Computed values

We ran r2SCAN+rVV10 on Ba2FeTaO6 (Fm-3m) (remark: not the ground state) and found that its atomic volume is 13 Å3/atom.
We ran r2SCAN on Zn₂HgS₃ (I2₁2₁2₁, no. 24) (remark: without LO-TO splitting) and found that its highest Γ-point phonon frequency is 336 cm⁻¹.